{"compound": "a-InGaZnO4 (low density, 5.24 g/cc)", "system": "O atom (of those within 4 Å) whose 1s level changes most at an O vacancy (charge +2)", "method": "LAK with a full core hole on r2SCAN geometries", "remark": "such values missed their lab check; a learned potential made the glass; some sites aren't minima in HSE06; most sites include a lasting rearrangement of the glass", "first-moment (centroid) shift ΔE of the O K-edge absorption versus the same atom in the defect-free host, mean for 35 sites [eV]": -0.15, "shift in the center of gravity of the O K-edge absorption spectrum relative to the same atom in the defect-free structure, lowest value among 35 sites [eV]": -0.57, "O K-edge XAS center-of-mass shift relative to the same atom with no defect (top of the range over 35 sites) [eV]": 0.41, "standard deviation (1σ) of the O K-edge absorption centroid shift over 35 sites [eV]": 0.25, "first-moment (centroid) shift ΔE of the O K-edge absorption versus the same atom in the defect-free host, mean for the 3 sites coordinated to 1 Ga and 2 Zn [eV]": -0.15, "first-moment (centroid) shift ΔE of the O K-edge absorption versus the same atom in the defect-free host, mean for the 3 sites coordinated to 2 In and 1 Ga [eV]": -0.17}